| Compound | Space group | Case | Method | Result |
|---|---|---|---|---|
| NiGa4 | I4/mmm | - | PET-OMat-S (machine-learned potential) | lowest zone-center optical phonon frequency (negative if imaginary) 67.54 cm⁻¹ |
| InAlO3 | R3c | +0.5% biaxial strain in the (11-20) plane | PBEsol | electron effective mass m* 0.28 m_0 |
| Al3P2As | P3m1 | +1.12% shear strain between [11-20] and [1-100] | PBEsol | directional harmonic mean hole mass ⟨1/mh*⟩⁻¹ 0.352 m_0; elastic strain energy 0.390 meV per atom; σ_shear 0.534 GPa |
| Cd3Zn3C2Te2 | Cmm2 | - | rSCAN | density of states N(E) averaged over approximately EF ± 0.2 eV 0.213 states/eV per atom |